Calculated properties

(110) gallium-III surface [I4/mmm, #139], 10.0 Å thin film
functional: r²SCAN+rVV10
surface energy σ: 0.8 J m⁻²
measured: Ga (Cmce): mean surface energy = 0.77 J/m² (293 K)

CdI2 [P-3m1], Se substituting for I (site 2 of 5), 1 in 30
functional: rVV10
total magnetic moment per cell: 1 μB
maximum site-projected spin moment: 0.453 μB

Ga₃Al₁₀Zn₂P₆As₉ [Cm, #8], far configuration
functional: PBEsol
remark: doubtful
pair association energy (negative favors association): 0.026 eV

(100) Sr₂In₃Bi₂ surface [C2/m, #12], 16.8 Å thin film
functional: HSE06
electron work function: 3.5 eV

NbMo₃Al₂C₂ [P3m1, #156], Si atom occupying an Al lattice site (next to 6 Al, 3 Mo and 3 Nb), 1-in-8 replacement
functional: PBEsol
ΔE_sub: 0.1 eV

CsKAs₂F₈ [C2, #5]
functional: r2SCAN
conduction-band effective mass: 1.54 mₑ

Hf₇TiC₂N₂ [Pmm2, #25], Zr atom occupying a Hf lattice site (site 4 of 5), 1-in-21 replacement
functional: r2SCAN
lattice constant a: 3.273 Å
b-axis length: 7.608 Å
unit-cell parameter c: 7.465 Å
average of the 3 shortest interatomic distances from the doping site: 2.242 Å
per-atom volume change ΔV/V0: 0.237 %

RuIrCu [P4/nmm], (001) surface, 10.8 Å film
functional: MACE-MPA-0 (machine-learned potential)
surface energy σ: 2.7 J m⁻²

Pb₃Ga₃Ge₂SbO₁₄ [P321, #150], neutral missing Ga atom, 46-atom supercell, referenced to the pure elements
functional: PBEsol
defect formation enthalpy ΔHf: 8.1 eV

VMo3Ga2C2 [P3m1]
functional: PBEsol
elastic stiffness coefficient c33: 320.3 GPa
elastic stiffness coefficient c44: 146.7 GPa
Poisson's ratio (Hill): 0.266
longitudinal acoustic velocity (polycrystalline average): 6.465 km/s
shear sound speed (polycrystalline): 3.649 km/s
ΘD (elastic): 518.9 K

In5Ga3As4Sb4 [P1], neutral As-on-Ga antisite (site 2 of 3), 32-atom cell
functional: r2SCAN
average nearest-neighbor outward relaxation at the defect site: 0.098 Å
greatest distance moved by any host atom: 0.213 Å

Ti₅Ge₃ [P6₃/mcm, #193], Au atom occupying a Ge lattice site, 1-in-12 replacement
functional: PET-OMAD-S (machine-learned potential)
ΔE_sub: 1.4 eV

Li2TeI6 [R-3], sheet, 1 layer
functional: MGGAC
ionization potential: 6.9 eV

Fr2SnI4 [I4/mmm]
functional: PET-MAD-S 1.6+D3(BJ) (machine-learned potential)
remark: without LO-TO splitting
top zone-centre optical mode: 103 cm-1

SrMg2P2 [P-3m1]
functional: HSE12s
computed band gap: 2.1 eV

(100) InAl₂NP₂ surface [I-4m2, #119], 3.7 Å thin film
functional: HISS
ionization potential: 5.4 eV

(11-20) Hf₄GeC₂Bi surface [P-6m2, #187], 6.7 Å thin film
functional: HISS
remark: doubtful: it includes the strain energy of another functional's geometry
surface energy σ: 1.9 J m⁻²

L12 Pt₃Ag, Au atom occupying a Pt lattice site, 1-in-24 replacement
functional: r²SCAN+SOC
density of states N(E) averaged over approximately EF ± 0.4 eV: 0.848 states/eV per atom

(110) Hf₅Fe₄Ga surface [P4/mmm, #123], 8.8 Å thin film
functional: PBEsol
average nearest-neighbor distance: 2.601 Å
vertical distance between the film's topmost and bottommost nuclei: 7.131 Å
minimum nearest-neighbour distance: 2.457 Å

YPtAg₂ [I4/mmm, #139], In atom occupying an Ag lattice site, 1-in-18 replacement
functional: WC
density of states N(E) averaged over approximately EF ± 0.4 eV: 0.313 states/eV per atom

AsTe₂ [P-3m1, #164]
functional: HLE17
density of states N(E) averaged over approximately EF ± 0.2 eV: 0.725 states/eV per atom

(11-20) HgAlSCl surface [P3m1, #156], 3.6 Å thin film
functional: HSE06
computed band gap: 3.3 eV

IrSn [P-3m1], Na substituting for Sn, 1 in 18
functional: r2SCAN
density of states N(E) averaged over approximately EF ± 0.4 eV: 0.404 states/eV per atom

AgCuHgGeSe₄ [I-4, #82], neutral missing Se atom, 32-atom supercell, referenced to the pure elements
functional: HSE06
remark: doubtful: it includes the strain energy of another functional's geometry
defect formation enthalpy ΔHf: 1.6 eV

ZrFe4Al8 [C2/m]
functional: PBEsol
remark: doubtful: it relaxed to a cell whose proportions differ from the given one's by over 8%
density of states N(E) averaged over approximately EF ± 0.4 eV: 0.550 states/eV per atom
spin polarization near the Fermi level: -18.03 %
maximum site-projected spin moment: 1.301 μB

SnGe₁₃ [P1, #1], neutral missing Ge atom (site 2 of 13), 28-atom supercell
functional: HSE06
density of states N(E) averaged over approximately EF ± 0.4 eV: 0.152 states/eV per atom

CaCu₂Sb₂O₄Se₂ [I4/mmm, #139], neutral native Se interstitial, 44-atom supercell, referenced to the pure elements
functional: r²SCAN+D3(BJ)
defect formation enthalpy ΔHf: 1.5 eV

pyrite-type GeN2 [Pa-3], Na substituting for Ge, 1 in 8
functional: HSE06
computed largest gap near EF: 2.683 eV
computed energy gap between occupied and unoccupied states: 0.000 eV

Pb2AuI7 [P-1], (100) surface, 8.6 Å film
functional: HSE06
surface energy σ: 0.0 J m⁻²

(110) MgRuNiAl surface [F-43m, #216], 16.8 Å thin film
functional: HSE12
computed band gap: 0.0 eV

Pb₄Hf₃TiO₁₂ [Pm, #6], Sb atom occupying a Pb lattice site (site 3 of 3), 1-in-8 replacement
functional: r2SCAN
total magnetic moment per cell: 1 μB
maximum site-projected spin moment: 0.588 μB

(11-20) SrIrCuZn surface [R3m, #160], 10.7 Å thin film
functional: HSE06
remark: doubtful: it includes the strain energy of another functional's geometry
surface energy σ: 1.0 J m⁻²